Within r2SCAN meta-GGA, O vacancy close to the Si(001)/SiO2 interface (5.3 Å from interface 1 on the amorphous SiO2 side) (remark: one site in one model; one charge is only metastable; the same calculation in HSE06 missed its lab check) is found to have a transition level above valence band of Si (+2/+1) of -0.40 eV, a transition level above valence band of Si (+2/0) of -1.81 eV and a transition level above valence band of Si (+1/0) of -3.22 eV.